First-principles data

Formula  Space group  System  Method  IP [eV]
copper chromium disulfide (CuCrS2)  R3m  (11-20)-oriented surface, 6.9 Å thick  PBE  4.87
MoO2Br2  -  sheet  PBE  6.96